{"compound": "diamond (C)", "system": "point defect Cu_C, with the pure elements as reservoirs", "method": "r2SCAN with HSE06 band edges", "remark": "not converged with the cell's size; not checked against measurements", "energy of defect formation with the Fermi level at the gap centre [eV]": 9.15, "thermodynamically stable charge state at EF = E_VBM + Eg/2 [e]": 0.00}
{"compound": "solid Hf(C11H19O2)4 (C11H19O2 has SMILES CC(C)C(=O)C=C([O-])CC(C)(C)C)", "system": "molecular crystal, space group C2/c, 2 formula units per primitive cell", "method": "rev-vdW-DF2", "remark": "this method missed its lab check on differences between like compounds; melting and decomposition are ignored; this method overstates metal-organics' vapor pressures, on average over tenfold; a very soft mode may overstate the entropy and pressure; this functional's sublimation energies depend on the pseudopotentials", "log10(p_vap/Pa) at 25 °C": -12.9, "log10(p_vap/Pa) at 200 °C": 0.0, "log10(p_vap/Pa) at 250 °C": 2.1, "log10(p_vap/Pa) at 300 °C": 3.8, "sublimation temperature at 1 Torr vapor pressure [K]": 525}
{"compound": "non-crystalline SiO2 with 4.1 surface OH groups per square nanometer", "system": "reaction O-H* + Mo(PhEt)2 → O-Mo(PhEt)(PhEt·H)* (Mo(PhEt)2 = bis(ethylbenzene)molybdenum) at a full inhibitor layer of trimethoxy(propyl)silane (bound by Si(nPr)(OMe)3 + H* → SiC5H13O2* + CH4O; 2.8 per nm²), 1.45 nm² cell", "method": "r2SCAN+rVV10", "remark": "an unconfirmed saddle; one patch of a glass that a learned potential made; the slab has a lower form", "QTAIM charge of the reacting O atom at the transition state [e]": -1.44, "QTAIM charge of the reacting H atom at the transition state [e]": 0.11, "QTAIM charge of the reacting Mo atom at the transition state [e]": 1.22, "QTAIM charge of the reacting C atom at the transition state [e]": -0.07}
{"compound": "wurtzite Al0.67Sc0.33N with Y on 8.33% of the cation sites", "system": "stress-free, one quasi-random Al28Sc16Y4N48 cell", "method": "r2SCAN+rVV10", "remark": "not checked against measurements", "lattice constant a [angstrom]": 3.327, "c-axis lattice constant [angstrom]": 5.022}
{"compound": "aqueous-phase reaction of H3PO4 with SiF2(OH)(OSiF3) to form SiF3(OP(O)(OH)2) and SiF2(OH)2", "system": "undissociated molecules at 1 mol/L in pure water, no explicit solvent", "method": "r2SCAN-D4/SMD//B3LYP-D4", "remark": "checked against only a few measurements", "change in Gibbs energy on reaction at 25 °C [kJ/mol]": 14.2}
{"compound": "gaseous GeEt", "system": "name: ethylgermanium", "method": "binary-encounter-Bethe (BEB) theory on Hartree-Fock orbitals with an ωB97M-V threshold", "remark": "not checked against measurements", "k_ion (Maxwellian electrons, kBT = 2 eV) [m³/s]": 1.1e-15, "k_ion (Maxwellian electrons, kBT = 3 eV) [m³/s]": 5.3e-15, "k_ion (Maxwellian electrons, kBT = 5 eV) [m³/s]": 2.3e-14, "k_ion (Maxwellian electrons, kBT = 10 eV) [m³/s]": 9e-14}
{"compound": "surface step AlH(acac)* → AlH* + acac* on the Ru(0001) surface", "system": "acac: acetylacetonate", "method": "rev-vdW-DF2", "remark": "this method puts whole depositions too far uphill", "reaction energy with each species adsorbed separately [eV]": 0.92}
{"compound": "Cu", "space_group": "Fm-3m, cubic", "system": "(111) cleavage through a layer of interstitial H, 9.04 H per nm² or 1 per 2 primitive cells of the plane, neutral cell, cut between atomic planes 2.06 Å apart", "method": "r2SCAN", "change in relaxed work of separation per H atom (bulk-to-surface segregation energy, negative if embrittling) [eV]": -0.75, "relative change in relaxed W_sep vs. the pure crystal [%]": -34.8}
{"compound": "gas-phase reaction NbO(OtBu)3 → NbO(OH)(OtBu)2 + Me2C=CH2", "method": "PBE0-D3(BJ)", "remark": "not checked against measurements", "ΔH_298K for the reaction [kJ/mol]": 80.6, "ΔrS(298 K, 1 bar) [J/(mol K)]": 196}
{"compound": "amorphous Ga2O3", "system": "Ga atom (bonded to 5 O; 3.72 Å from the defect) at interstitial H (charge -1; as H on metal; nearest metals Ga at 1.6 Å, Ga at 2.1 Å, Ga at 2.8 Å, Ga at 2.8 Å and Ga at 3.5 Å)", "method": "r2SCAN", "remark": "not checked against measurements; a learned potential made the glass; usually not the lowest form at this charge; without the cell's charged background, about 0.2 eV higher per unit of positive charge; with the core hole its sign may differ", "initial-state Ga 1s core-level binding energy shift relative to the Ga average in the defect-free film [eV]": -0.05, "initial-state ΔBE(Ga 1s) vs. the same atom without the defect [eV]": -0.11}
{"compound": "substitutional Ti on the Zr site in freestanding 1T-ZrS2 monolayer", "method": "HSE06", "remark": "a lower bound, as the guest's own compounds aren't counted; not checked against measurements", "neutral defect formation energy under Zr-rich conditions, with μ_Ti referenced to hcp Ti [eV]": 1.06, "neutral defect formation energy under S-rich conditions, with μ_Ti referenced to hcp Ti [eV]": -4.23}
{"compound": "extra Na atom in amorphous SiOₓ with x = 1.5", "system": "Fermi level at mid-gap", "method": "HSE06 on r2SCAN geometries", "remark": "not checked against measurements; the glass is a bond-switching model", "energetically favored charge state [e]": 1}
{"compound": "3C-SiC", "space_group": "F-43m", "system": "interstitial N, neutral, 1 unpaired electron, 1e20 defects/cm³", "method": "HSE06 (partly with r2SCAN force constants) + T-matrix and Boltzmann transport", "remark": "the same calculation in r2SCAN missed its lab check; leaves out scattering by the defect's spin or reorientation; may not be converged in the phonon mesh; from a small supercell, whose images affect the defect strongly", "κ_lat at 300 K with defect-induced IFC changes alone (defect mass set to zero) [W/(m K)]": 261}
{"compound": "single tin adatom on suspended monolayer GaS without defects", "method": "RPBE on r2SCAN+rVV10 geometries", "remark": "not checked against measurements; assumes that the spin changes freely", "penetration barrier through the sheet from the landing site [eV]": 1.67}
{"compound": "freestanding (110)-oriented rutile GeO2 (P42/mnm) film 4 cation layers thick", "system": "in-plane lattice relaxed, with areas as cut, bare", "method": "r2SCAN+rVV10", "remark": "not checked against measurements; the k-mesh can miss a band edge", "ionisation energy (mean of both faces) [eV]": 8.34, "mean electron affinity of the two faces [eV]": 5.94, "calculated bandgap energy (counting any surface states) [eV]": 2.40}
{"compound": "second transition state in the aqueous cleavage of the Si-O bond of Si(CH3)2(OH)-OSi(OH)3 (a cluster model of a low-k organosilicate) by water", "system": "3 further explicit waters, in pure water, associative path; at this point: H transfer", "method": "B3LYP-D4/C-PCM", "r(Si–O_leaving) [angstrom]": 1.819, "imaginary frequency magnitude [cm^-1]": 469}
{"compound": "AuAl2", "space_group": "Fm-3m, cubic", "system": "(100) slab, fluorite-type structure, 18.0 Å slab, with a stepped cut in a cell of 4.25 × 8.49 Å, for the Al atom 1.19 Å below the outermost atom", "method": "r2SCAN", "Bader effective charge Q [e]": 0.90, "minimum Al-Au distance [angstrom]": 2.561}
{"compound": "interstitial S inside the layer in free-standing monolayer WS2 (2H) under 2% biaxial tension", "method": "r2SCAN+rVV10", "equilibrium charge state at midgap [e]": 0.00}
{"compound": "Al0.67Sc0.33N:B (8.33 cat%), layered hexagonal structure with the layers fixed flat", "system": "clamped to the wurtzite phase's (0001) plane at 0% biaxial strain, one quasi-random Al28Sc16B4N48 cell", "method": "r2SCAN+rVV10", "remark": "not checked against measurements", "energy relative to the wz film [meV per formula unit]": 191.8}
{"compound": "the reaction Ir(MeCp)(chd)* → Ir(cyclo[CH2CHCHCHCHCH])(MeCp)* + H* on Ir(211)", "system": "chd: 1,3-cyclohexadiene", "method": "RPBE//rev-vdW-DF2", "remark": "DFT didn't follow the whole path", "activation energy (Ea) relative to the adsorbed reactant state [eV]": 0.99, "apparent activation energy relative to the gas-phase reactant [eV]": -0.96}
{"compound": "[010](301) symmetrical tilt boundary in β-tin", "method": "PBEsol", "remark": "not checked against measurements; the work of separation may be too high; may depend on the cell's size", "work of separation of the interface [J/m²]": 1.03}
{"compound": "hydroxylated monoclinic HfO2(-111) surface (2.3 terminal OH/nm², 2.3 bridging OH/nm²)", "system": "Al atom (bonded to 3 Cl, and to 2 O of the surface) of intact adsorbed AlCl3, coverage 0.76 per nm²", "method": "HSE06 ΔSCF on r2SCAN+rVV10 geometries", "remark": "its lab check passed, but had no case like this; its calibration, in a metal, may not carry over", "binding energy Eb of the aluminum 2p3/2 level with respect to the vacuum level of the surface without adsorbates (calibrated to one measured line) [eV]": 79.58}
{"compound": "amorphous InGaZnO4", "system": "Zn atom (neighbours O at 1.94, 2.00, 2.03 and 2.09 Å; H at 1.72 Å; nearest metal Zn at 2.85 Å; 1.72 Å from the defect) at interstitial H (charge 0; as H on metal; nearest metals Zn at 1.7 Å, In at 2.1 Å, In at 2.7 Å, In at 3.1 Å and Ga at 3.3 Å)", "method": "HSE06 on r2SCAN geometries", "remark": "a learned potential made the glass; the structure isn't a minimum in HSE06; this form is never the stable one in HSE06", "s-orbital spin population in the atom's PAW sphere [electrons]": -0.007, "p-projected spin density integrated over the atomic PAW sphere [electrons]": -0.001, "on-site d spin population (PAW sphere) [electrons]": 0.063}
{"compound": "silicon (100)-(2×1) surface whose dimers each carry one NH2 and one H, with NH2 always on the same side of the row", "system": "etch step (*Si)2(*SiH)Si(NH2) + HF(g) + H2O(g) → (*Si)2(*SiH)SiF + H2O(g) + NH3(g) (HF replacing NH2, with H2O as the proton's relay), 1.18 nm² cell", "method": "r2SCAN+rVV10", "ΔE_ZPE, adsorbed reactant to TS [eV]": -0.10, "ΔZPE (separated reactants → TS) [eV]": 0.09, "zero-point correction ΔE_ZPE to the adsorption energy of the co-adsorbed reactant pair [eV]": 0.19, "zero-point energy correction to the reaction energy from separated reactants to separated products [eV]": 0.04}
{"compound": "C2H2 on the Si-terminated (021) facet of TiSi2 in the C49 structure (axis convention a < c < b)", "method": "optB88-vdW//rev-vdW-DF2", "remark": "the same calculation in rev-vdW-DF2 missed its lab check on binding energies", "harmonic Gibbs free energy of adsorption at 10 Pa and 200 °C [eV]": -1.04, "harmonic Gibbs free energy of adsorption at 10 Pa and 300 °C [eV]": -0.78, "harmonic Gibbs free energy of adsorption at 10 Pa and 400 °C [eV]": -0.52}
{"compound": "pristine TiN(100)", "system": "inhibitor layer of benzenethiol (bound by PhSH → C6H5S* + ½ H2), 1.78 nm² cell, 0.6 molecules per nm²", "method": "r2SCAN+rVV10", "average S-Ti bond length to the surface [angstrom]": 2.74, "mean Bader (QTAIM) charge of a molecule's largest adsorbed fragment [e]": -0.70, "μ_cell(inhibited) − μ_cell(uninhibited), positive for the positive end outward [e Å]": -0.35}
{"compound": "the aqueous cleavage of the Si-N bond of Si(OH)3-NH2 (a cluster model of silicon nitride) by water", "system": "4 further explicit waters, in pure water, associative path", "method": "PBE0-D3(BJ)/SMD//B3LYP-D4", "remark": "this method missed its lab check", "ΔG of the reactant complex vs. separated reactants (25 °C) [kJ/mol]": 4.5, "ΔG_TS1 referenced to the separate reactants (Si–O bond making and H transfer, T = 25 °C) [kJ/mol]": 47.7, "ΔG for forming the first intermediate, an adduct, from the separate reactants at 25 °C [kJ/mol]": 45.3, "ΔG(IM2) relative to isolated reactants (adduct, T = 25 °C) [kJ/mol]": -4.8, "Gibbs energy ΔG of the Si–N bond-breaking transition state TS3 at 25 °C referenced to infinitely separated reactants [kJ/mol]": 10.7, "free energy of the product complex with respect to the isolated reactants at 25 °C [kJ/mol]": -29.7}
{"compound": "bare tungsten(110)", "system": "reaction Mo(NMe2)4 → Mo(NMe2)3* + NMe2* (Mo(NMe2)4 = tetrakis(dimethylamido)molybdenum) at a full inhibitor layer of acetic acid (bound by AcOH → C2H3O2* + ½ H2; 7.4 per nm²), less one molecule per cell,, 1.48 nm² cell, gas at 10 Pa", "method": "transition-state theory on r2SCAN+rVV10", "remark": "not checked against measurements; from a constrained structure, not a true saddle; the final products' energy is unknown; the inhibitors move aside, over an unknown barrier; with estimated vibrations", "base-10 logarithm of the per-site net rate in s⁻¹ at 150 °C, assuming no competing reactions": -50.5, "base-10 logarithm of the per-site net rate in s⁻¹ at 250 °C, assuming no competing reactions": -42.1, "base-10 logarithm of the per-site net rate in s⁻¹ at 350 °C, assuming no competing reactions": -36.3}
{"compound": "gaseous Al(SH)3", "system": "name: tris(sulfanyl)aluminium", "method": "binary-encounter-Bethe (BEB) theory on Hartree-Fock orbitals with an ωB97M-V threshold", "remark": "not checked against measurements", "total electron-impact ionization cross section Q_ion(100 eV) [Å²]": 13.4, "total electron-impact ionization cross section Q_ion(200 eV) [Å²]": 9.90, "total electron-impact ionization cross section Q_ion(500 eV) [Å²]": 5.49, "total electron-impact ionization cross section Q_ion(1000 eV) [Å²]": 3.25}
{"compound": "Langmuir–Hinshelwood step NH(a) + O(a) → OH(a) + N(a) on the Ni-terminated (100) face of delta-phase Ni2Si (cell edges ordered b < a < c)", "method": "rev-vdW-DF2", "dTS(N-H), breaking bond [angstrom]": 1.48, "H–O distance in the transition state, forming bond [angstrom]": 1.11, "absolute value of the transition-state imaginary frequency, frozen slab [cm^-1]": 377, "net Bader charge of the adsorbate at the transition state [e]": -2.26, "ΔE_ZPE‡ for the forward reaction [eV]": -0.10}
{"compound": "adsorbate layer of NO on Mo5Si3(110) with Si termination", "system": "1.01 nm² cell", "method": "harmonic free energies on rev-vdW-DF2", "remark": "not checked against measurements; rough, and ignores reactions; a lower bound, as no denser layer was counted", "θeq(200 °C, 10 Pa NO) [per nm²]": 10.9, "θeq(300 °C, 10 Pa NO) [per nm²]": 9.9}
{"compound": "non-crystalline In–Ga–Zn oxide with [In]:[Ga]:[Zn] = 1:3:6", "system": "O atom (neighbours Ga at 1.82 Å (which has 4 O), Ga at 1.88 Å (3 O), Zn at 1.94 Å (4 O); 2.79 Å from the defect) at an O vacancy holding one H (charge +1; as H on metal; the missing O was bonded to 2 Ga and 2 Zn; nearest metals Ga at 1.8 Å, Ga at 2.3 Å, Zn at 2.3 Å, Zn at 2.5 Å and Zn at 3.2 Å)", "method": "HSE06 ΔSCF on r2SCAN geometries", "remark": "not checked against measurements; a learned potential made the glass; without the cell's charged background, about 0.2 eV higher per unit of positive charge", "O 1s core-level shift (CLS) from the mean O binding energy in the pristine film [eV]": 0.48}